DFT results

r2SCAN run on Mg2Cd4S5Se in Cm, neutral Mg interstitial, 36-atom cell finished: max. displacement of host atoms = 2.689 angstrom
r2SCAN+D3(BJ) run on Pt₅S₅Se₃Te₂ in P3m1, neutral Pt-on-Se antisite defect (PtSe) (site 2 of 3), supercell of 45 atoms finished: max. displacement of host atoms = 0.280 angstrom
HSE06 run on SnPb₃SSe₃ in Amm2, neutral Sn vacancy defect (VSn), supercell of 32 atoms (remark: doubtful: the cells may differ in a second way, such as a distortion that only some of them made, so their differences needn't come from the stated change) finished: max. displacement of host atoms = 0.600 angstrom
r2SCAN run on Rb2LiVO4 in Cmc21, neutral Rb interstitial, 32-atom cell finished: max. displacement of host atoms = 0.982 angstrom
PBEsol run on CsCl₂ in P1̄, neutral interstitial O (Oᵢ), supercell of 30 atoms finished: max. displacement of host atoms = 0.689 angstrom
r2SCAN run on Ir₄La₂GeAs₃ in P4̄m2, neutral interstitial As (Asᵢ), supercell of 30 atoms finished: max. displacement of host atoms = 0.490 angstrom
r2SCAN run on BiZr₆Sb in Pm3̄, neutral interstitial Bi (Biᵢ), supercell of 32 atoms finished: max. displacement of host atoms = 2.255 angstrom
PBEsol run on Cr₅S₈ in C2/m, neutral interstitial N (Nᵢ), supercell of 26 atoms (remark: not the ground state) finished: max. displacement of host atoms = 0.801 angstrom
r2SCAN run on ZnCd₄Se₄Te in Cm, neutral interstitial Te (Teᵢ), supercell of 30 atoms finished: max. displacement of host atoms = 1.461 angstrom
r2SCAN run on Bi₂Ti₆N in P3̄m1, neutral interstitial O (Oᵢ), supercell of 27 atoms finished: max. displacement of host atoms = 0.111 angstrom
HSE06 run on BiSeO3Cl in P212121, neutral Se interstitial, 24-atom cell finished: max. displacement of host atoms = 1.441 angstrom
r2SCAN run on Ga5AlN4P2 in R3, neutral N interstitial, 24-atom cell finished: max. displacement of host atoms = 0.567 angstrom
r2SCAN run on Ge₆SiC in R3m, neutral Si vacancy defect (VSi), supercell of 32 atoms finished: max. displacement of host atoms = 0.277 angstrom
r2SCAN run on Al₂Ga₄PAs₅ in P1, neutral interstitial P (Pᵢ), supercell of 24 atoms finished: max. displacement of host atoms = 1.214 angstrom
PBEsol run on RuFeP2 in Pmc21, neutral N interstitial, 32-atom cell finished: max. displacement of host atoms = 0.602 angstrom
r2SCAN run on ThCs₂Cl₆ in P3̄m1, neutral interstitial Cl (Clᵢ), supercell of 27 atoms finished: max. displacement of host atoms = 0.452 angstrom
r2SCAN run on Ge5C in P-3m1, neutral Ge interstitial, 36-atom cell finished: max. displacement of host atoms = 0.972 angstrom
r2SCAN run on Ge₄SeTe₃ in Cm, neutral interstitial Te (Teᵢ), supercell of 24 atoms (remark: doubtful: the cells may differ in a second way, such as a distortion that only some of them made, so their differences needn't come from the stated change) finished: max. displacement of host atoms = 0.822 angstrom
r2SCAN run on Ga₃In₄P₂As₅ in R3m, neutral interstitial P (Pᵢ), supercell of 42 atoms finished: max. displacement of host atoms = 1.110 angstrom
r2SCAN run on scandium(III) selenide in P3̄1c, neutral interstitial Se (Seᵢ), supercell of 40 atoms finished: max. displacement of host atoms = 1.704 angstrom
r2SCAN run on ZnHgCd₂S₄ in P1, neutral interstitial F (Fᵢ), supercell of 32 atoms finished: max. displacement of host atoms = 0.268 angstrom
rev-vdW-DF2 run on Sb₂STe₂ in Cm, neutral interstitial S (Sᵢ), supercell of 30 atoms finished: max. displacement of host atoms = 0.718 angstrom
r2SCAN run on RhIrBaB₂ in I4̄m2, neutral interstitial Ir (Irᵢ), supercell of 25 atoms finished: max. displacement of host atoms = 3.087 angstrom
r2SCAN run on Rh₆MnCr in P6̄m2, neutral interstitial B (Bᵢ), supercell of 24 atoms finished: max. displacement of host atoms = 0.222 angstrom